DFT results

[PBEsol] zirconium germanide ZrGe2 (space group Cmcm), (0 1 0) slab, t_film = 22.3 Å: density of states within about 0.2 eV of the Fermi level = 0.298 states/eV per atom
[HSE06] CdHg2SeTe2 (space group P3m1): calculated gap between filled and empty levels = 0.066 eV
[PBEsol] vanadium molybdenum nitride VMoN2 (space group P-3m1): lattice constant a = 2.782 Å, lattice constant c = 5.444 Å, density = 7.958 g/cm³, mean distance to the nearest neighbour = 2.080 Å, shortest distance between two atoms = 2.055 Å
[PBE+D3(BJ)] WMo3Se2Te6 (space group Pm): energy of formation = -0.28 eV/atom